Simulation summary

Neutral Va_Ru (next to 6 Al, 2 Nb and 6 Ru) in Al5NbNiRu5 (I-4m2, No. 119) (24-atom supercell, elemental reference states) was studied in r²SCAN, where its formation energy equals 1.9 eV.
Neutral Va_Pt in Ba4Pd2Pt (I-42d, No. 122) (28-atom supercell, elemental reference states) was studied in r²SCAN, where its formation energy equals 1.6 eV.